{"formula": "Ga dangling bond (backed by two As and one O) with added H near the interface of Al2O3 on Ga-terminated GaAs(001)", "case": "0.7 Å from interface 1 into the GaAs, whose upper (001) face is cation-terminated and abuts Al2O3", "xc": "DFT-r2SCAN", "remark": "one site in one model; shallow levels aren't counted; a lower structure may be missing", "lowest-energy charge state over the entire GaAs bandgap [e]": 0.00}